[r²SCAN+rVV10 on rev-vdW-DF2 geometries] pristine Pt(111), ordered monolayer of the alkyne C6H10 (R-C≡CH → RCC* + ½ H2, R = butyl), surface density 3.75 molecules per nm², 1 in each cell (remark: this kind of calculation missed its lab check; such changes were mostly too negative): work function change upon coating = -2.36 eV